Simulation summary

r2SCAN gives P substituting for W at the coincidence interface of tetragonal WSi2(110) with N-terminated TiN(111) (one solute atom per 0.71 nm², matched at 4:9 surface cells, rotated by 0.2°, TiN strained by 1.2% and 0.4%) (remark: not checked against measurements; an idealized interface, with no sites tried inside the TiN; the solute relaxes over 1 Å off that site) an energy of the solute at its most stable segregation site minus that on a substitutional site in bulk WSi₂ of -4.70 eV.

HSE06 predicts that polar o-Hf₀.₅Zr₀.₅O₂ co-doped on the cation sublattice with Mg (6.25%) and Nb (12.5%) (fully relaxed, single Hf₁₃Zr₁₃Nb₄Mg₂O₆₄ SQS) has a direction-averaged clamped-strain static permittivity of 25.2, a static dielectric constant along the long a axis at fixed strain of 21.5, an ε22(0), electronic plus ionic, at fixed strain of 27.1 and a clamped static relative permittivity along the polar axis c of 27.2.

HSE06 on r²SCAN geometries gives an O atom (bonded to 1 In, 1 Ga and 2 Zn; 2.88 Å from the defect) at an O vacancy holding one H (charge -1; as H on metal; the missing O was bonded to 3 In and 1 Zn; nearest metals In at 2.1 Å, In at 2.1 Å, In at 2.4 Å, Zn at 2.4 Å and Zn at 3.0 Å) in amorphous-phase InGaZnO₄ (remark: such values missed their lab check; a learned potential made the glass; it may ionize in a larger cell; metals trap two of the electrons, and in HSE06 such forms are almost never as stable as charge +1) a ¹⁷O quadrupolar coupling constant C_Q of 3.78 MHz.

HSE06 on r²SCAN geometries gives silicon carbide (P6₃mc) (6H polytype, [2-1-10] uniaxial tension, all other stress components zero) (remark: the same calculation in r2SCAN missed its lab check) an estimated ideal tensile strength σ_ideal at the r2SCAN peak-stress strain of 60.6 GPa.

r²SCAN+rVV10 gives an SnS-type monolayer of Si2SeTe (Si and Se above, Si and Te below) (relaxed from a polar start) (remark: not checked against measurements; another form is lower than the polar one) a shortest Si–Se bond length for 5-coordinate Si of 2.41 Å, a largest Si–Se interatomic distance for Si with 5 neighbours of 3.43 Å, a shortest Si–Te bond length for 5-coordinate Si of 2.67 Å and a largest Si–Te interatomic distance for Si with 5 neighbours of 3.26 Å.

transition-state theory on HSE06-D3(BJ)//r²SCAN+rVV10 gives the etch step (*Ge)2(*GeH)Ge(OH) + HCl(g) → (*Ge)2(*GeH)GeCl + H2O(g) (HCl replacing OH) on Ge(100)-(2×1) fully covered by OH–Ge–Ge–H dimers, all oriented the same way within the row (at the Ge that loses its 1.80 Å bond, starting from O at 1.80 Å and Ge at 2.44, 2.45, 2.52 Å, 1.28 nm² surface cell) (remark: r2SCAN+rVV10 missed its lab check on barriers; a higher saddle may lie on the way; a proton is already shared or passed in the adsorbed state; the saddle covers only a later part of the step) a common logarithm of the rate coefficient in s⁻¹ for crossing the barrier from the adsorbed state at 25 °C of 9.1, a common logarithm of the rate coefficient in s⁻¹ for crossing the barrier from the adsorbed state at 250 °C of 10.8 and a common logarithm of the rate coefficient in s⁻¹ for crossing the barrier from the adsorbed state at 600 °C of 11.7.

HSE06 on r²SCAN geometries predicts that an O atom (bonded to 1 In, 1 Ga and 2 Zn; to 1 Ga and 2 Zn without the defect; 2.96 Å from the defect) at an O vacancy holding two H (charge +2; as one H on metal and a hydroxyl; the missing O was bonded to 1 In, 1 Ga and 1 Zn; nearest metals Ga at 1.7 Å, In at 2.3 Å, Zn at 2.4 Å, In at 3.3 Å and Zn at 3.4 Å) in a-InGaZnO (In:Ga:Zn = 2:1:2) (remark: such values missed their lab check; a learned potential made the glass) has a ¹⁷O quadrupolar coupling constant C_Q of -2.40 MHz.

PBEsol ΔSCF on r²SCAN+rVV10 geometries predicts that an O atom (in C11H10Co2O5; bonded to C; O-C 1.14 Å) of the adsorbed product of the step CCTBA → CO* + C11H10Co2O5* (CCTBA dissociates at its Co-C bond) on bare Co(0001) (coverage 1.19 per nm²) (remark: not checked against measurements; the product may have lower forms; a charge-transfer final state, so the main line may lie higher) has a ΔEB(O 1s) + Φ(adsorbate-free surface), relative to gaseous Co2(CO)6(HC≡CtBu), O bonded to C of -1.80 eV.

ωB97M-V/SMD//B3LYP-D4 predicts that the second transition state in the aqueous oxidation of the Si-Ge bond of Si(OH)F2-GeH3 (a cluster model of SiGe) by peracetic acid (3 further explicit waters, etchant at 1 mol/L, multistep oxidation; at this point: Ge-O forms, Si-Ge breaks and O-O breaks) has a Wiberg bond index (WBI) for the Si-Ge bond to the departing group of 0.67, an IAO charge on the central Si atom of 1.72 e and an IAO charge on the leaving Ge of 0.17 e.

harmonic transition-state theory on RPBE//rev-vdW-DF2 predicts that the reaction Co(acac)2* → Co(CH3C(O)CHC(CH2)O)(acac)* + H* on Co/Si-terminated CoSi(100) precovered with 6.4 Cl per nm² (1.56 nm² cell, acac: acetylacetonate) (remark: may be too fast, as any rise to the separated fragments isn't counted; the reactant is unbound in this method, so this means little) has a decadic logarithm of the forward rate coefficient in s⁻¹ at 200 °C of -16.0, a decadic logarithm of the forward rate coefficient in s⁻¹ at 300 °C of -11.2 and a decadic logarithm of the forward rate coefficient in s⁻¹ at 400 °C of -7.8.

LDA gives rutile TiO₂–SnO₂ with (101) superlattice ordering (layers alternately 3 and 1 cation planes thick, stress-free, space group P21/c, axes in the ideal rutile setting, mechanically clamped single-domain response at 0 K) (remark: the same calculation in r2SCAN+rVV10 missed its lab check; the rutile cell can't hold a distortion that may lower it; functionals disagree on whether it's polar; undoped rutile TiO2 comes out much too soft) an out-of-plane dielectric constant between fields of ±1 MV/cm of 42.1, an electric-field-induced polarisation along the stacking direction at 1 MV/cm of 3.64 μC/cm² and an energy storage density at 1 MV/cm perpendicular to the layers of 1.82 J/cm³.

DD-r²SCAN gives interstitial H in ZrSiO4 (I41/amd) (net spin 1 μB at charge 0 and 0 μB at charge -1, in a metastable form at charge 0) (remark: one charge is never the lowest (negative U); one vibration describes it poorly; such barriers missed their lab check, and real ones can be far lower) a classical electron capture barrier at charge 0 from the configuration coordinate diagram of 0.08 eV, a Marcus barrier for electron capture in charge state 0 of 0.14 eV, a ΔEb for hole capture, q = -1 (classical, from potential energy curves along the configuration coordinate) of 1.27 eV and a hole capture barrier from Marcus theory (initial charge state -1) of 0.32 eV.